* amorphous In-Ga-Zn oxide (In:Ga:Zn = 4:1:1), Zn atom (bonded to 5 O; 2.97 Å from the defect) at interstitial H (charge -1; as H on metal; nearest metals In at 1.8 Å, In at 2.1 Å, Zn at 3.0 Å, In at 3.1 Å and In at 3.4 Å): DFT (r2SCAN) (remark: not checked against measurements; a learned potential made the glass; usually not the lowest form at this charge; without the cell's charged background, about 0.2 eV higher per unit of positive charge; with the core hole its sign may differ) initial-state Zn 1s binding-energy shift (relative to its element's mean in the defect-free film) -0.12 eV, initial-state Zn 1s binding-energy shift (relative to the same atom without the defect) -0.06 eV
* near-interfacial Si-site C in the SiO₂/4H-SiC(112̄0) system, 2.0 Å into the amorphous SiO2 from interface 2, at a site bonded to 1 C + 3 O: DFT (r2SCAN) (remark: one site in one model; one charge is only metastable; not converged with the cell's size; the same calculation in HSE06 missed its lab check) transition level above valence band of 4H-SiC (0/-2) 2.66 eV
* Ru in #194, Sc_Ru: PBEsol on r2SCAN geometries (remark: not checked against measurements) solution energy (against bulk Sc) -0.24 eV
* HfSiO4 in I41/amd, Si on Hf's site next to Ti on Hf's site, charge +1, spin 1/2, about C1 symmetry, nucleus: O with 1 Si at 1.64 Å and 2 Hf at 2.14 to 2.24 Å, 2.54 Å from the atom with the most spin: PBEsol on HSE06 geometries (remark: the sign means little, as η is near 1) quadrupole coupling eQVzz/h of ¹⁷O -1.90 MHz
* GaN(0001), with OH on three in four of the top Ga atoms and H2O on the rest, reaction O-H* + WF6 → O-WF5* + HF (first ligand exchange), 1.05 nm² cell: rev-vdW-DF2//r2SCAN+rVV10 (remark: not checked against measurements; other bonds change too; the polar slab has an unscreened field) adsorption energy before reaction (negative if bound) -1.34 eV, reaction energy (from the separated reactants to the separated products) -0.58 eV, reaction energy (from the separated reactants to the adsorbed products, before desorption) -1.08 eV, desorption energy of the gaseous product 0.51 eV
* Ga-doped polar orthorhombic Hf₀.₇₅Zr₀.₂₅O₂ (Pca2₁) with Ga on 12.5% of cation sites and charge-compensating vacancies on 3.12% of O sites, stress-free, one quasi-random Hf21Zr7Ga4O62 cell: DFT (LDA) (remark: not checked against measurements) Hill bulk modulus 202 GPa, Hill shear modulus 88 GPa
* NH₃ on Ir(211) with 12.8 preadsorbed F atoms per nm², 1.09 nm² cell: rev-vdW-DF2 (remark: the layer rearranges into a higher form than its reference, and a lower one may exist) shortest bond from adsorbate N to surface Ir 2.12 Å, longest N-H bond length within the adsorbate 1.04 Å
* the reaction Rh(cyclo[CCH2CH2CHCHCH2CH2CH])* → Rh* + cyclo[CCH2CH2CHCHCH2CH2CH]* on Rh(100): harmonic transition-state theory on rev-vdW-DF2 (remark: this method missed its lab check on barriers) log10 of the forward rate constant in s⁻¹ (200 °C) 1.6, log10 of the forward rate constant in s⁻¹ (300 °C) 3.7, log10 of the forward rate constant in s⁻¹ (400 °C) 5.1, log10 of the backward rate constant in s⁻¹ (300 °C, per site at unit coverages) 4.9
* amorphous In-Ga-Zn oxide (In:Ga:Zn = 1:3:2), O atom (bonded to 2 In and 2 Ga at 1.89 to 2.32 Å), defect-free, quenched sample 6: DFT (r2SCAN) (remark: such values missed their lab check; a learned potential made the glass) quadrupole coupling C_Q of ¹⁷O -2.98 MHz, field-gradient asymmetry η 0.69
* clean InN (101̄0), neutral Y atom on In's site, 1.61 nm² cell: r2SCAN+rVV10 mean length of the Y atom's bonds to the host (in the top atomic layer) 2.18 Å, mean length of the Y atom's bonds to the host (in the second atomic layer) 2.23 Å, mean length of the Y atom's bonds to the host (in the third atomic layer) 2.25 Å, mean length of the Y atom's bonds to the host (in the fourth atomic layer) 2.23 Å, mean length of the Y atom's bonds to the host (in the sixth atomic layer) 2.23 Å
* bare 4H-SiC (112̄0) slab, etch step Cl2(g) → 2 Cl (each on 1 Si) (Cl2 breaking its Cl-Cl bond), 1.07 nm² cell: r2SCAN+rVV10 (remark: not checked against measurements) adsorption energy before reaction (negative if bound) -0.71 eV
* ordered Hf₀.₅Zr₀.₅O₂ in #7, Sc_Hf, polar orthorhombic phase, Hf and Zr in alternate (001) planes, charge +1, spin 1, about C1 symmetry, nucleus: Sc with 7 O at 2.08 to 2.25 Å, part of the defect, 2.15 Å from the atom with the most spin: PBEsol on HSE06 geometries (remark: a lower, rearranged state exists) net spin on the atom (in its Voronoi cell) -0.017 electrons
* Ga-Zn-O in the amorphous phase (Ga:Zn at. ratio 1:2), Ga atom (bonded to 4 O; 3.85 Å from the defect) at an O vacancy (charge 0; the missing O was bonded to 2 Ga and 1 Zn; nearest metals Zn at 1.5 Å, Ga at 1.9 Å, Ga at 2.4 Å, Ga at 2.9 Å and Zn at 3.2 Å): DFT (r2SCAN) (remark: such values missed their lab check; a learned potential made the glass; includes a lasting rearrangement of the glass) quadrupole coupling C_Q of ⁷¹Ga 23.0 MHz, field-gradient asymmetry η 0.24
* MoCl₅ adsorbate on the clean (110) surface of tantalum, coverage 0.81 per nm², reacted: split into Mo (on Ta) and 5 × Cl (on Ta), 5 Mo-Cl bonds opened: rev-vdW-DF2 (remark: the same calculation in r2SCAN+rVV10 missed its lab check; other products may be lower) reactive adsorption energy from the gas (negative if exothermic) -9.75 eV
* La at the Σ5 (310)[001] symmetric tilt grain boundary in bcc Mo, one solute atom per 0.78 nm²: DFT (PBEsol) (remark: the same calculation in r2SCAN missed its lab check) segregation energy from a substitutional site in bulk Mo (negative if bound) (most stable site) -1.58 eV
* Ga-Zn-O in the amorphous phase (Ga:Zn at. ratio 1:1), Ga atom (bonded to 5 O; 3.48 Å from the defect) at interstitial H (charge -1; as H on metal; nearest metals Ga at 1.6 Å, Zn at 2.2 Å, Ga at 2.5 Å, Zn at 2.9 Å and Zn at 3.0 Å): LAK on r2SCAN geometries (remark: such values missed their lab check; a learned potential made the glass; usually not the lowest form at this charge) quadrupole coupling C_Q of ⁷¹Ga -24.6 MHz